Computed values

* NiSi (Pnma), Cr-for-Ni substitution: GGA-PBEsol (remark: not checked against measurements; it's magnetic in only some functionals) formation energy relative to that of Cr's most stable site (extreme Ni-rich limit, where a native defect costs no energy) 0.28 eV, formation energy relative to that of Cr's most stable site (extreme Si-rich limit, where a native defect costs no energy) 0.00 eV, formation energy relative to that of Cr's most stable site (chemical potentials midway between their two extremes) 0.00 eV